First-principles data

compound & space group & functional & remark & result \\
\hline
Sn$_{2}$GeSi & R3m & PET-OMAD-S (machine-learned potential) & - & lowest optical-branch frequency at the BZ center (negative for an imaginary mode) 44.16 cm-1 \\
NiO$_{2}$ & P6$_{3}$mc & PET-OMat-S+D3(BJ) (machine-learned potential) & without LO-TO splitting & highest phonon wavenumber at q = 0 (without LO–TO splitting) 660 cm-1 \\